Computed values

Y2Au2Bi (P4/mbm), (100) surface, 11.8 Å film
functional: DFT (PBEsol)
remark: doubtful
density of states within about 0.2 eV of the Fermi energy: 0.683 states/eV per atom

Al2LaMgPt4 (R-3m), (11-20) facet, 6.4 Å film
functional: HSE06 hybrid DFT
density of states within about 0.2 eV of the Fermi energy: 0.447 states/eV per atom

Ir2Lu5 (C2/c), (001) facet, 7.0 Å film
functional: r2SCAN meta-GGA
density of states within about 0.2 eV of the Fermi energy: 0.800 states/eV per atom

AgIn2Ni (Imm2), (010) facet, 10.8 Å film
functional: DFT-LDA
density of states within about 0.2 eV of the Fermi energy: 0.455 states/eV per atom